First-principles data

NaMg₂Cd₂P₃ (sodium magnesium cadmium phosphide) (space group R-3m)
functional: MACE-MPA-0 (machine-learned potential)
mean atomic volume: 22 A^3/atom

HfZrInN (hafnium zirconium indium nitride) (space group P-3m1)
functional: WC
DOS within ~0.2 eV of EF: 0.384 states/eV per atom

Cs₂SrCd₂S₄ (cesium strontium cadmium sulfide) (space group C2/m), same cell size and shape as Cs₂SrZn₂S₄
functional: r²SCAN
static relative permittivity: 9

LiScNiSi (space group F-43m), +2.4% biaxial strain in the (001) plane
functional: rev-vdW-DF2
remark: without LO-TO splitting
highest-frequency Γ mode without LO–TO splitting: 436 cm^-1

cadmium metaborate (CdB₂O₄) (space group Cccm), -1.6% uniaxial strain parallel to [100]
functional: PET-OMat-S (machine-learned potential)
strain energy: 3.320 meV per atom
uniaxial stress σ (positive in tension): -6.761 GPa

Cd2SCl2 (space group P-3m1)
functional: HSE06+D3(BJ)
ΔHf: -1.1 eV/atom

RuIrNi₂Si₈ (ruthenium iridium nickel silicide) (space group P4/mmm)
functional: r²SCAN
electrical resistivity at 300 K: 22 uOhm cm

AgZnVO₄ (silver zinc vanadium oxide) (space group I-4)
functional: PBEsol
isotropic shear modulus μ (Hill approximation): 15.49 GPa
Hill-averaged Young's modulus: 43.01 GPa
single-crystal elastic constant C11: 80.21 GPa
single-crystal elastic constant C12: 47.94 GPa
single-crystal elastic constant C13: 59.84 GPa